Computed values

| Compound | Symmetry | Theory | Result |
|---|---|---|---|
| CaV2O6 | C2/m | r2SCAN | electron self-trapping energy 0.58 eV; depth of the self-trapped electron's level 1.39 eV; electron hopping barrier 0.16 eV |
| rubidium lanthanum molybdenum oxide RbLaMo2O8 | I-4 | r2SCAN | electron self-trapping energy 0.88 eV; depth of the self-trapped electron's level 2.00 eV; depth of the level of an electron self-trapped on Mo 2.00 eV |